Calculated properties

Task: estimate the harmonic transition-state theory on r2SCAN+rVV10//rev-vdW-DF2 result for the reaction Ir(EtCp)(chd)* + O* → Ir(cyclo[CH2CHCHCHCHCH])(EtCp)* + OH* on Ir(211) precovered with 7.7 O per nm² (1.82 nm² cell, chd: 1,3-cyclohexadiene) (remark: the same calculation in rev-vdW-DF2 missed its lab check on clean surfaces' barriers; an adsorbate's ring lies on the surface, and has nearly left its metal; may be too fast, as any rise to the separated fragments isn't counted).
Answer: log10 k_fwd (s⁻¹ per site, unit coverages) at 200 °C -5.1, log10 k_fwd (s⁻¹ per site, unit coverages) at 300 °C -1.9 and log10 k_fwd (s⁻¹ per site, unit coverages) at 400 °C 0.3

Q: What does harmonic transition-state theory on rev-vdW-DF2 give for the Mo–N(CH₃)₂ bond scission step Mo((CH₃)₃CN)2(N(CH₃)₂)2* → Mo((CH₃)₃CN)2(N(CH₃)₂)* + N(CH₃)₂* on an Mo(321) surface carrying 16.2 B atoms nm⁻² (1.67 nm² cell) (remark: this method missed its lab check on clean surfaces' barriers; an adsorbed state may be short-lived; may be too fast, as any rise to the separated fragments isn't counted)?
A: The log10 of the forward rate constant in s⁻¹ at 200 °C is 11.2, the log10 of the forward rate constant in s⁻¹ at 300 °C is 11.6 and the log10 of the forward rate constant in s⁻¹ at 400 °C is 11.8.

Q: What does harmonic transition-state theory on r2SCAN+rVV10//rev-vdW-DF2 give for the reaction Pt(CH3)2(Cp)* → Pt(CH3)2* + (Cp)* on Si-terminated PtSi(011) (axes b < a < c) (remark: the same calculation in rev-vdW-DF2 missed its lab check on barriers; the barrier may be too low, as DFT didn't follow the whole path)?
A: The log10 of the forward rate constant in s⁻¹ at 200 °C is 10.7.

Q: What does harmonic transition-state theory on rev-vdW-DF2 give for C-O bond scission in adsorbed CO to give C* + O* on Al/Ru-terminated RuAl(110) (remark: this method missed its lab check on barriers)?
A: The log10 of the forward rate constant in s⁻¹ at 200 °C is -5.9, the log10 of the forward rate constant in s⁻¹ at 300 °C is -2.8, the log10 of the forward rate constant in s⁻¹ at 400 °C is -0.6, the common logarithm of the rate constant of the back reaction in s⁻¹ per site, at 300 °C and unit coverages is -2.3 and the log10 of the reactive sticking probability at 300 °C is 0.0.

Task: estimate the harmonic transition-state theory on r2SCAN+rVV10//rev-vdW-DF2 result for the reaction Rh(acac)(cod)* → Rh(acac)* + cod* on Rh(111) precovered with 23.5 B per nm² (1.57 nm² cell, acac: acetylacetonate, cod: 1,5-cyclooctadiene) (remark: the same calculation in rev-vdW-DF2 missed its lab check on clean surfaces' barriers; the surface itself rearranges; an adsorbed state may be short-lived; the layer has a lower arrangement that the search missed; the barrier may be far too high, as the path may not begin at the reactant's lowest pose; the layer rearranges into a higher form than its reference, and a lower one may exist; the search may have missed a lower arrangement of the layer; the path may rise further; only an estimate, as no saddle converged; the slab's lower magnetic state isn't used; may be too fast, as any rise to the separated fragments isn't counted).
Answer: log10 of the forward rate constant in s⁻¹ at 200 °C 5.7, log10 of the forward rate constant in s⁻¹ at 300 °C 7.0 and log10 of the forward rate constant in s⁻¹ at 400 °C 7.9

Q: What does harmonic transition-state theory on r2SCAN+rVV10//rev-vdW-DF2 give for the surface reaction SiH₃CH₃* → SiH₂CH₃* + H* on silicon-terminated CoSi₂(111) precovered with 6.3 CH₂CHCH₂/nm² (1.12 nm² cell) (remark: the same calculation in rev-vdW-DF2 missed its lab check on clean surfaces' barriers; the surface itself rearranges; the search may have missed a lower arrangement of the layer; no saddle was found on the path)?
A: The log10 of the forward rate constant in s⁻¹ at 200 °C is -13.2, the log10 of the forward rate constant in s⁻¹ at 300 °C is -8.9, the log10 of the forward rate constant in s⁻¹ at 400 °C is -5.8 and the log10 of the probability of reaction per impinging gas molecule at 300 °C, provided the layer does not block it is -21.0.

Q: What does harmonic transition-state theory on optB88-vdW//rev-vdW-DF2 give for CH₃CH(CH₃)OH* → CH₃CH(CH₃)O* + H* on Ru(0001) at a DMPD precoverage of 1.3 nm⁻² (1.59 nm² cell, dmpd: 2,4-dimethylpentadienyl) (remark: the same calculation in rev-vdW-DF2 missed its lab check on clean surfaces' barriers; may be too fast, as any rise to the separated fragments isn't counted)?
A: The log10 of the forward rate constant in s⁻¹ at 200 °C is 8.1, the log10 of the forward rate constant in s⁻¹ at 300 °C is 9.0 and the log10 of the forward rate constant in s⁻¹ at 400 °C is 9.5.

Task: estimate the harmonic transition-state theory on rev-vdW-DF2 result for MoO₂Br₂* → MoOBr₂* + O* over Si-terminated tetragonal MoSi₂(112) in the presence of 4.0 N(CH₃)₂ per nm² (1.24 nm² cell) (remark: this method missed its lab check on clean surfaces' barriers; the surface itself rearranges; may be too fast, as any rise to the separated fragments isn't counted).
Answer: log10 of the forward rate constant in s⁻¹ at 200 °C 9.7, log10 of the forward rate constant in s⁻¹ at 300 °C 10.2 and log10 of the forward rate constant in s⁻¹ at 400 °C 10.7

Q: What does harmonic transition-state theory on rev-vdW-DF2 give for the reaction Al(CH3CH(CH2)CH3)3* → Al(CH3CH(CH2)CH3)2* + CH3CH(CH2)CH3* on Al-terminated Ni2Al3(10-11) (remark: this method missed its lab check on barriers)?
A: The log10 of the forward rate constant in s⁻¹ at 200 °C is 12.5, the log10 of the forward rate constant in s⁻¹ at 300 °C is 12.5, the log10 of the forward rate constant in s⁻¹ at 400 °C is 12.5, the common logarithm of the rate constant of the back reaction in s⁻¹ per site, at 300 °C and unit coverages is 4.2 and the log10 of the reactive sticking probability at 300 °C is 0.0.

Task: estimate the harmonic transition-state theory on optB88-vdW//rev-vdW-DF2 result for AlBrI₂* → AlI₂* + Br* on D0₂₃-ZrAl₃(110), Al-terminated (remark: the same calculation in rev-vdW-DF2 missed its lab check on barriers).
Answer: log10 of the forward rate constant in s⁻¹ at 200 °C 12.2, log10 of the forward rate constant in s⁻¹ at 300 °C 12.3, log10 of the forward rate constant in s⁻¹ at 400 °C 12.3, common logarithm of the rate constant of the back reaction in s⁻¹ per site, at 300 °C and unit coverages 11.0 and log10 of the reactive sticking probability at 300 °C 0.0

Q: What does harmonic transition-state theory on RPBE//rev-vdW-DF2 give for the reaction HfCpCl3* → Hf(cyclo[CCHCHCHCH])Cl3* + H* on Hf/N-terminated HfN(100)?
A: The log10 of the forward rate constant in s⁻¹ at 200 °C is 2.5, the log10 of the forward rate constant in s⁻¹ at 300 °C is 4.2, the log10 of the forward rate constant in s⁻¹ at 400 °C is 5.5, the common logarithm of the rate constant of the back reaction in s⁻¹ per site, at 300 °C and unit coverages is -2.2 and the log10 of the reactive sticking probability at 300 °C is -2.8.